Calculated properties

fluorinated monoclinic HfO2(001), with 7.6 bridging F per nm², Cl atom (in ClF2; bonded to 2 F, and to O of the surface) of reacted ClF3 (split into ClF2 (on O) and F (on Hf)), coverage 0.95 per nm²; r²SCAN on r²SCAN+rVV10 geometries (remark: one of several forms of this termination; the surface is metastable, as it has a lower form; other products may be lower); Bader charge of Cl (ground state) 1.24 e
low-cristobalite SiO2(101) with 4.9 NH2 per square nanometre, etch step (*O)3Si(NH2) + HF(g) + HF(g) → (*O)2SiF(NH2) + *OH + HF(g) (HF breaking the Si-O back bond, with a second HF as the proton's relay), 1.63 nm² supercell; HSE06-D3(BJ)//r²SCAN+rVV10 with a CCSD(T) cluster correction (remark: r2SCAN+rVV10 missed its lab check on barriers; a higher saddle may lie on the way; the surface is metastable, as it has a lower form); activation barrier (from the adsorbed state) 1.69 eV; transition-state energy (relative to the separated reactants) 0.41 eV; reverse barrier (from the adsorbed products) 0.50 eV